When adsorbed O* on the (110) facet of nickel monoaluminide (NiAl) (No. 221) (unreconstructed, with the step along [1-11], on the vicinal (5 4 -1) surface with terraces 10.5 Å wide, one O per 9.9 Å of step) is calculated with RPBE on rescaled PBEsol geometries (remark: the same calculation in r2SCAN+rVV10 missed its lab check), the energy gain on moving from the preferred terrace site to the preferred step site (positive if more stable at the step) is 0.27 eV, the change in step energy per unit length on moving O from the terrace to the step is -27 meV/Å, the base-10 logarithm of the occupation of the most favourable step site relative to the most favourable terrace site (dilute Boltzmann approximation, 25 °C) is 4.6, the base-10 logarithm of the occupation of the most favourable step site relative to the most favourable terrace site (dilute Boltzmann approximation, 200 °C) is 2.9 and the base-10 logarithm of the occupation of the most favourable step site relative to the most favourable terrace site (dilute Boltzmann approximation, 400 °C) is 2.0.
We ran RPBE on rescaled PBEsol geometries on the Si solute atom at the (111) surface of cobalt metal (Co) (No. 225) (unreconstructed, with the B step (close-packed, with a triangular microfacet), on the vicinal (332) surface with terraces 11.3 Å wide, one Si per 7.3 Å of step) (remark: the same calculation in r2SCAN+rVV10 missed its lab check) and found that its energy gain on moving from the preferred terrace site to the preferred step site (positive if more stable at the step) is 0.11 eV, its change in step energy per unit length on moving Si from the terrace to the step is -15 meV/Å, its base-10 logarithm of the occupation of the most favourable step site relative to the most favourable terrace site (dilute Boltzmann approximation, 25 °C) is 1.9, its base-10 logarithm of the occupation of the most favourable step site relative to the most favourable terrace site (dilute Boltzmann approximation, 200 °C) is 1.2 and its base-10 logarithm of the occupation of the most favourable step site relative to the most favourable terrace site (dilute Boltzmann approximation, 400 °C) is 0.9.